Computed values

Formula	System	Method	Remark	Result
amorphous In-Zn oxide (In:Zn = 1:1)	O atom (bonded to 2 In and 2 Zn; 2.47 Å from the defect) at interstitial H (charge -1; as a hydroxyl; nearest metals In at 2.6 Å, Zn at 2.6 Å, In at 2.6 Å, Zn at 2.7 Å and In at 2.9 Å)	r²SCAN	not checked against measurements; a learned potential made the glass; it may ionize in a larger cell; metals trap two of the electrons, and in HSE06 such forms are almost never as stable as charge +1; without the cell's charged background, about 0.2 eV higher per unit of positive charge; with the core hole its sign may differ	initial-state chemical shift of the O 1s binding energy from its mean in the defect-free film 0.29 eV; defect-induced initial-state shift in the O 1s binding energy of the same atom 0.40 eV
InGaZnO$_4$ (amorphous, low density, 5.53 g/cm³)	O atom (bonded to 1 Ga and 2 Zn; 3.63 Å from the defect) at an O vacancy (charge +2; the missing O was bonded to 2 Ga and 2 Zn; nearest metals Zn at 2.1 Å, Ga at 2.3 Å, Ga at 2.4 Å, Zn at 2.4 Å and Ga at 2.9 Å)	r²SCAN	not checked against measurements; a learned potential made the glass; without the cell's charged background, about 0.2 eV higher per unit of positive charge; with the core hole its sign may differ	initial-state chemical shift of the O 1s binding energy from its mean in the defect-free film 0.21 eV; defect-induced initial-state shift in the O 1s binding energy of the same atom 0.13 eV
am-In$_2$O$_3$	O atom (neighbours In at 2.05 Å (which has 4 O), In at 2.07 Å (5 O), In at 2.08 Å (5 O)), quenched structure 2, no defects	r²SCAN	not checked against measurements; a learned potential made the glass	initial-state chemical shift of the O 1s binding energy from its mean in the defect-free film -0.11 eV
amorphous InGaZnO_x (In/Ga/Zn molar ratio 1/2/1)	O atom (bonded to 2 Ga and 1 Zn; 2.57 Å from the defect) at interstitial H (charge +1; as a hydroxyl; nearest metals Zn at 2.4 Å, In at 2.6 Å, In at 2.6 Å, Ga at 2.9 Å and Ga at 3.0 Å)	r²SCAN	not checked against measurements; a learned potential made the glass; without the cell's charged background, about 0.2 eV higher per unit of positive charge; with the core hole its sign may differ	initial-state chemical shift of the O 1s binding energy from its mean in the defect-free film 0.07 eV; defect-induced initial-state shift in the O 1s binding energy of the same atom -0.01 eV
amorphous InGaO_x (In/Ga = 1/1)	O atom (bonded to 2 In and 1 Ga; 2.37 Å from the defect) at interstitial H (charge -1; as a hydroxyl; nearest metals In at 2.4 Å, Ga at 2.5 Å, In at 2.5 Å, In at 2.7 Å and Ga at 3.0 Å)	r²SCAN	not checked against measurements; a learned potential made the glass; metals trap two of the electrons, and in HSE06 such forms are almost never as stable as charge +1; includes a lasting rearrangement of the glass; without the cell's charged background, about 0.2 eV higher per unit of positive charge; with the core hole its sign may differ	initial-state chemical shift of the O 1s binding energy from its mean in the defect-free film -0.59 eV; defect-induced initial-state shift in the O 1s binding energy of the same atom -0.36 eV
amorphous InGaO_x (In/Ga = 2/1)	O atom (bonded to 2 In and 1 Ga; 2.57 Å from the defect) at an O vacancy holding two H (charge 0; as two H on metals; the missing O was bonded to 3 In and 1 Ga; nearest metals Ga at 1.9 Å, In at 2.2 Å, In at 2.3 Å, In at 2.5 Å and In at 3.4 Å)	r²SCAN	not checked against measurements; a learned potential made the glass; with the core hole its sign may differ	initial-state chemical shift of the O 1s binding energy from its mean in the defect-free film -0.32 eV; defect-induced initial-state shift in the O 1s binding energy of the same atom -0.20 eV
amorphous InGaZnO_x (In/Ga/Zn molar ratio 1/3/6)	O atom (bonded to 2 Ga and 1 Zn; 3.90 Å from the defect) at an O vacancy (charge 0; the missing O was bonded to 2 Ga and 1 Zn; nearest metals Ga at 1.3 Å, Ga at 1.7 Å, Zn at 2.3 Å, Ga at 3.1 Å and Zn at 3.1 Å)	r²SCAN	not checked against measurements; a learned potential made the glass; with the core hole its sign may differ	initial-state chemical shift of the O 1s binding energy from its mean in the defect-free film 0.35 eV; defect-induced initial-state shift in the O 1s binding energy of the same atom 0.02 eV
amorphous InGaO_x (In/Ga = 1/5)	O atom (bonded to 1 In and 2 Ga; 3.36 Å from the defect) at interstitial H (charge +1; as a hydroxyl; nearest metals Ga at 2.3 Å, Ga at 2.4 Å, Ga at 2.5 Å, In at 3.1 Å and In at 3.2 Å)	r²SCAN	not checked against measurements; a learned potential made the glass; without the cell's charged background, about 0.2 eV higher per unit of positive charge; with the core hole its sign may differ	initial-state chemical shift of the O 1s binding energy from its mean in the defect-free film -0.67 eV; defect-induced initial-state shift in the O 1s binding energy of the same atom 0.19 eV
amorphous InGaZnO_x (In/Ga/Zn molar ratio 5/1/3)	O atom (bonded to 3 In and 1 Zn; 3.26 Å from the defect) at an O vacancy (charge +2; the missing O was bonded to 2 In and 2 Zn; nearest metals In at 2.4 Å, Zn at 2.5 Å, Zn at 2.5 Å, In at 2.7 Å and Zn at 3.0 Å)	r²SCAN	not checked against measurements; a learned potential made the glass; without the cell's charged background, about 0.2 eV higher per unit of positive charge; with the core hole its sign may differ	initial-state chemical shift of the O 1s binding energy from its mean in the defect-free film 0.03 eV; defect-induced initial-state shift in the O 1s binding energy of the same atom 0.13 eV
amorphous In-Ga-Zn oxide (In:Ga:Zn = 4:1:1)	O atom (bonded to 2 In and 2 Ga; 2.90 Å from the defect) at an O vacancy holding one H (charge -1; as H on metal; the missing O was bonded to 2 In and 2 Ga; nearest metals Ga at 1.8 Å, Ga at 2.2 Å, In at 2.3 Å, In at 2.3 Å and Ga at 3.4 Å)	r²SCAN	not checked against measurements; a learned potential made the glass; the structure isn't a minimum in HSE06; it may ionize in a larger cell; metals trap two of the electrons, and in HSE06 such forms are almost never as stable as charge +1; without the cell's charged background, about 0.2 eV higher per unit of positive charge; with the core hole its sign may differ	initial-state chemical shift of the O 1s binding energy from its mean in the defect-free film 0.48 eV; defect-induced initial-state shift in the O 1s binding energy of the same atom -0.21 eV
amorphous InGaZnO_x (In/Ga/Zn molar ratio 3/1/1)	O atom (bonded to 3 In and 1 Zn; 2.90 Å from the defect) at an O vacancy holding one H (charge +1; as H on metal; the missing O was bonded to 3 In and 1 Ga; nearest metals Ga at 1.7 Å, In at 2.3 Å, In at 2.6 Å, In at 2.7 Å and In at 3.3 Å)	r²SCAN	not checked against measurements; a learned potential made the glass; without the cell's charged background, about 0.2 eV higher per unit of positive charge; with the core hole its sign may differ	initial-state chemical shift of the O 1s binding energy from its mean in the defect-free film 0.11 eV; defect-induced initial-state shift in the O 1s binding energy of the same atom 0.10 eV
amorphous GaZnO_x (Ga/Zn = 2/1)	O atom (of a hydroxyl; neighbours Zn at 1.94 Å (which has 4 O), Zn at 2.03 Å (3 O), Zn at 2.10 Å (4 O); H at 0.984 Å; 0.98 Å from the defect) at interstitial H (charge -1; as a hydroxyl; nearest metals Zn at 2.6 Å, Zn at 2.6 Å, Zn at 2.6 Å, Zn at 2.7 Å and Zn at 2.7 Å)	r²SCAN	not checked against measurements; a learned potential made the glass; metals trap two of the electrons, and in HSE06 such forms are almost never as stable as charge +1; includes a lasting rearrangement of the glass; without the cell's charged background, about 0.2 eV higher per unit of positive charge; with the core hole its sign may differ	initial-state chemical shift of the O 1s binding energy from its mean in the defect-free film 0.11 eV; defect-induced initial-state shift in the O 1s binding energy of the same atom 0.03 eV